Computed values

adsorbed BH$_2$F on Mo(110); detailed balance with unit sticking on r2SCAN+rVV10//rev-vdW-DF2 (remark: the same calculation in rev-vdW-DF2 missed its lab check on binding energies); log10 of the desorption rate constant in s⁻¹ at 200 °C: -7.2; log10 of the desorption rate constant in s⁻¹ at 300 °C: -3.1; log10 of the desorption rate constant in s⁻¹ at 400 °C: -0.1